First-principles data

| crystal | space group | case | method | remark | result |
|---|---|---|---|---|---|
| Pb interstitial in hydrogenated amorphous silicon nitride (a-SiN:H, 20 at.% H) | - | charge q = +1, EF − E_VBM = Eg/2, mean of the per-cell minimum-energy sites | r2SCAN+rVV10 on r2SCAN geometries | not checked against measurements; the glass is a bond-switching model; the guest binds to a flaw of the glass in some cells | solution energy (against bulk Pb) 1.86 eV; solution energy (against a free Pb atom) -1.24 eV |
| extra Co atom in amorphous sp²-bonded BN | - | charge q = +1, EF − E_VBM = Eg/2, mean of the per-cell minimum-energy sites | r2SCAN+rVV10 on r2SCAN geometries | not checked against measurements; the glass is a bond-switching model; the glass settled further in some cells | solution energy (against bulk Co) 1.53 eV; solution energy (against a free Co atom) -3.36 eV |
| excess Co atom in non-crystalline ZnSnO3 | - | charge q = +3, EF − E_VBM = Eg/2, mean of the per-cell minimum-energy sites | HSE06 on r2SCAN geometries | not checked against measurements; a learned potential made the glass | solution energy (against a free Co atom) -6.04 eV |
| excess Ni atom in non-crystalline Al2SiO5 | - | charge q = +3, EF − E_VBM = Eg/2, mean of the per-cell minimum-energy sites | DFT-r2SCAN | not checked against measurements; a learned potential made the glass | solution energy (against bulk Ni) 5.23 eV; solution energy (against a free Ni atom) 0.64 eV |
| excess Mn atom in non-crystalline Si2N2O | - | charge q = +1, EF − E_VBM = Eg/2, mean of the per-cell minimum-energy sites | PBEsol on r2SCAN geometries | not checked against measurements; a learned potential made the glass; the guest binds to a flaw of the glass in some cells | solution energy (against bulk Mn) 1.81 eV; solution energy (against a free Mn atom) -2.74 eV |
| an extra Ga atom in silicon-rich hydrogenated amorphous silicon nitride (SiN:H) with 13% H | - | charge +1, Fermi level at mid-gap, mean over cells' lowest sites | HSE06 on r2SCAN geometries | not checked against measurements; the glass is a bond-switching model | solution energy (against a free Ga atom) -1.31 eV |
| excess Pt atom in non-crystalline Ti35Al15N50 | - | seeded in the largest open-volume sites and relaxed, site-averaged | RPBE on r2SCAN geometries | not checked against measurements; a learned potential made the glass; the glass settled further at some sites | solution energy (against bulk Pt) 0.18 eV |
| HfB2 | P6/mmm | Zn on Hf's site | RPBE on r2SCAN geometries | not checked against measurements; may not be converged with the cell's size | solution energy (against bulk Zn and bulk Hf) 4.38 eV |
| Al | Fm-3m | Na on Al's site | RPBE on r2SCAN geometries | not checked against measurements | solution energy (against bulk Na) 1.01 eV |
| Mo3Al | No. 223 | Al-site Pt | optB86b-vdW on r2SCAN geometries | not checked against measurements | solution energy (against bulk Pt and bulk Al) 0.60 eV |
| extra Sb atom in phosphosilicate glass with one P to eight Si | - | total cell charge 0, mean over cells of the lowest-energy site | DD-PBE0 on r2SCAN geometries | not checked against measurements; the glass is a bond-switching model | solution energy (against a free Sb atom) 0.49 eV |
| Ru2Al3 | No. 139 | Ru-site Fe | DFT-r2SCAN | not checked against measurements | solution energy (against bulk Fe and bulk Ru) 1.40 eV |
| Ta2AlC | P63/mmc | Zr on Ta's site | optB86b-vdW on r2SCAN geometries | not checked against measurements | solution energy (against bulk Zr and bulk Ta) -0.43 eV |
| dimolybdenum carbide | No. 60 | Cl interstitial, most stable site, Cl next to 6 Mo and 3 C, host C displaced off the lattice sites, Cl taken from HCl with release of H2 | r2SCAN+rVV10 on rescaled r2SCAN geometries | not checked against measurements; the lowest interstitial has a host atom off its site, which may take a high barrier to reach; in the undisturbed crystal it would dissolve less, bind to vacancies more strongly and perhaps move faster | solution energy (without zero-point energy) 5.69 eV; solution energy (with zero-point energy from r2SCAN) 5.70 eV |
| an extra W atom in porous organosilicate glass (SiCOH) with two methyl groups to three Si | - | charge +1, Fermi level at mid-gap, mean over cells' lowest sites | PBEsol on r2SCAN geometries | not checked against measurements; the glass is a bond-switching model | solution energy (against bulk W) 6.03 eV; solution energy (against a free W atom) -3.12 eV |
| rhodium aluminide | No. 221 | Al-site Pd, rich limits from the elemental reference phases or the onset of spontaneous vacancy formation, neglecting secondary compound phases | RPBE on r2SCAN geometries | not checked against measurements; may not be converged with the cell's size | solution energy (Rh-rich, Pd from bulk Pd) -0.13 eV; solution energy (Al-rich, Pd from bulk Pd) 1.45 eV |
| iron | No. 229 | one chlorine atom captured by a single vacancy, ferromagnetic, Cl coordinated by 14 Fe, including the vacancy formation energy, referenced to HCl with H2 released | r2SCAN on rescaled RPBE geometries | not checked against measurements; this functional tends to overestimate metals' moments | solution energy (without zero-point energy) 2.54 eV; solution energy (with zero-point energy from RPBE) 2.50 eV |
| molybdenum phosphide | No. 187 | W interstitial | PBEsol on r2SCAN geometries | not checked against measurements; it pushes an atom of Mo off its site | solution energy (against bulk W) 8.13 eV |
| one excess Rh atom in amorphous Si-rich silicon nitride (SiN) hydrogenated to 13 at.% H | - | total cell charge 0, mean over cells of the lowest-energy site | DD-PBE0 on r2SCAN geometries | not checked against measurements; the glass is a bond-switching model | solution energy (against a free Rh atom) -4.15 eV |
| an extra Ru atom in amorphous TiSi2O6 | - | charge +1, Fermi level at mid-gap, mean over cells' lowest sites | r2SCAN+rVV10 on r2SCAN geometries | not checked against measurements; a learned potential made the glass; charge or spin leaves the guest in some cells | solution energy (against bulk Ru) 2.50 eV; solution energy (against a free Ru atom) -4.17 eV |
| Pd2Si | P-62m | B trapped at a vacancy of Si, the lowest of the inequivalent Si sites, B next to 9 Pd, including the vacancy's formation, B taken from B2H6 with release of H2, removed Si referred to the pure element | DFT-r2SCAN | not checked against measurements | solution energy (without zero-point energy) 1.91 eV; solution energy (with zero-point energy) 1.52 eV |
| purple gold | No. 225 | Au-site Ir, rich limits from the elemental reference phases or the onset of spontaneous vacancy formation, neglecting secondary compound phases | RPBE on r2SCAN geometries | not checked against measurements | solution energy (Au-rich, Ir from bulk Ir) -1.21 eV; solution energy (Al-rich, Ir from bulk Ir) -2.47 eV |
| tantalum mononitride | No. 189 | Ta-site Sn, most favorable crystallographically distinct site | optB86b-vdW on r2SCAN geometries | not checked against measurements; may not be converged with the cell's size | solution energy (against bulk Sn and bulk Ta) 3.96 eV |
| dinickel silicide | No. 62 | Si-site Mn | DFT-r2SCAN | not checked against measurements | solution energy (against bulk Mn and bulk Si) 1.10 eV |